With BEEF-vdW, we obtain for S2SeY4 (10-11) (R-3m) (13.3 Å thick layer) a work function of 3.7 eV.
With AM05, we obtain for the point defect In_{Si} (next to 3 C and 1 Ge) in ordered Sn0.5Si1.5GeC (P3m1) (1 out of 12) (remark: doubtful: it includes the strain energy of another functional's geometry) a substitution energy of -0.8 eV.
With HSE, we obtain for the (10-10) surface of Fe2Co (P-3m1) (13.7 Å film) a computed band gap of 0.0 eV.
With HSE, we obtain for the neutral point defect Al_{Sb} in ordered Ga0.5Al0.5P0.75Sb0.25 (P3m1) (32 atoms/cell) (remark: doubtful) a net spin moment of the cell of 0.500 μB and a largest spin moment on one atom of 0.048 μB.